Computed values

Compound  Case  Method  Remark  Result
amorphous SiO2 with 4.1 OH/nm²  reaction OH* + PhSH → SPh* + H2O (PhSH = benzenethiol), 1.45 nm² cell  r²SCAN+rVV10  one patch of a glass that a learned potential made; the slab has a lower form  dTS(H–O) of the bond formed in the reaction 1.03 Å; dTS(Si–S) of the bond formed in the reaction 2.59 Å; dTS(S–H) of the bond cleaved in the reaction 1.93 Å; dTS(Si–O) of the bond cleaved in the reaction 1.78 Å; lower bound for the imaginary normal-mode frequency of the first-order saddle point 200 1/cm; ZPE(TS) − ZPE(separated reactants) 0.06 eV
amorphous HfO2 with 6.7 OH/nm²  reaction OH* + AcOH → OAc* + H2O (AcOH = acetic acid), 1.19 nm² cell  r²SCAN+rVV10  one patch of a glass that a learned potential made  dTS(H–O) of the bond formed in the reaction 1.23 Å; dTS(Hf–O) of the bond formed in the reaction 2.49 Å; dTS(O–H) of the bond cleaved in the reaction 1.20 Å; dTS(Hf–O) of the bond cleaved in the reaction 2.18 Å; lower bound for the imaginary normal-mode frequency of the first-order saddle point 246 1/cm